[r2SCAN+D3(BJ)-ATM] CuBa2F6 (space group Cmce): maximum site-projected spin moment = 0.768 Bohr magnetons
[DFT (LDA)] PdCu2Sn4 (space group R-3m), (10-11) surface, 7.3 Å film: specific surface energy = 1.0 J m⁻²